{"formula": "electron-impact fragmentation of Ru(C₂H₄)(CO)₄ gas into the anion Ru(C₂H₄)(CO)₃⁻ and the cation CO⁺", "xc": "r2SCAN-D4//ωB97X-D3(BJ)", "remark": "not checked against measurements", "thermochemical threshold Eth(0 K) [eV]": 13.58}
{"formula": "the gas-phase dissociative electron attachment e⁻ + B(SiH3)Cl2 → BCl2 + SiH3⁻", "xc": "ωB97M-V//ωB97X-D3(BJ)", "remark": "not checked against measurements", "thermochemical threshold Eth(0 K) [eV]": 2.30}
{"formula": "gas-phase DEA channel Ti(OH)₃ + e⁻ → Ti(OH)₂ + OH⁻", "xc": "PBE0-D3(BJ)//ωB97X-D3(BJ)", "remark": "not checked against measurements", "thermochemical threshold Eth(0 K) [eV]": 3.38}
{"formula": "e + Si₂F₆ → F + SiF₃SiF₂+ + 2e (dissociative ionization, gas phase)", "case": "parent molecule: hexafluorodisilane", "xc": "CCSD(T)//ωB97X-D3(BJ)", "remark": "not checked against measurements", "thermochemical threshold Eth(0 K) [eV]": 15.11}
{"formula": "gas-phase dissociative ionization e⁻ + AlMe2(O2CH) → AlMe(O2CH) + CH3⁺ + 2 e⁻", "xc": "B2GP-PLYP-D3(BJ)//ωB97X-D3(BJ)", "remark": "not checked against measurements", "thermochemical threshold Eth(0 K) [eV]": 13.41}
{"formula": "gas-phase dissociative electron attachment e⁻ + Sn(NEtMe)2 → Sn(NEtMe)⁻ + NEtMe", "xc": "PBE0-D3(BJ)//ωB97X-D3(BJ)", "remark": "not checked against measurements", "thermochemical threshold Eth(0 K) [eV]": 1.69}
{"formula": "gas-phase ion-pair formation e⁻ + In(NHMe)3 → In(NHMe)2⁻ + NHMe⁺ (rearranged) + e⁻", "xc": "PBE0-D3(BJ)//ωB97X-D3(BJ)", "remark": "not checked against measurements", "thermochemical threshold Eth(0 K) [eV]": 6.80}
{"formula": "the gas-phase dissociative ionization e⁻ + BMe(NMe3) → B(NMe3) + CH3⁺ + 2 e⁻", "xc": "r2SCAN-D4//ωB97X-D3(BJ)", "remark": "not checked against measurements", "thermochemical threshold Eth(0 K) [eV]": 13.44}
{"formula": "gas-phase dissociative ionization e⁻ + AlCl(OEt) → Al(OEt) + Cl⁺ + 2 e⁻", "xc": "B2GP-PLYP-D3(BJ)//ωB97X-D3(BJ)", "remark": "not checked against measurements", "thermochemical threshold Eth(0 K) [eV]": 15.87}
{"formula": "BO⁻ formation by electron attachment to gas-phase BO₂ with loss of a neutral oxygen atom", "xc": "CCSD(T)//ωB97X-D3(BJ)", "remark": "not checked against measurements", "thermochemical threshold Eth(0 K) [eV]": 2.90}
{"formula": "the gas-phase dissociative ionization e⁻ + Zn(EtCp) → Zn + EtCp⁺ + 2 e⁻", "xc": "PBE0-D3(BJ)//ωB97X-D3(BJ)", "remark": "not checked against measurements; a ground state's spin is unsure", "thermochemical threshold Eth(0 K) [eV]": 8.42}
{"formula": "gas-phase dissociative ionization e⁻ + BMe2F → BMeF + CH3⁺ + 2 e⁻", "xc": "r2SCAN-D4//ωB97X-D3(BJ)", "remark": "not checked against measurements", "thermochemical threshold Eth(0 K) [eV]": 14.34}